First-principles data

amorphous In-W-Zn-O (In:W:Zn = 3:1:2); DFT-r2SCAN (remark: a learned potential made the glass; not checked against measurements); population of 1-fold O sites as a share of all O: 0 %; population of 2-fold O sites as a share of all O: 16 %; population of 3-fold O sites as a share of all O: 45 %; population of 4-fold O sites as a share of all O: 39 %; population of 5-fold O sites as a share of all O: 0 %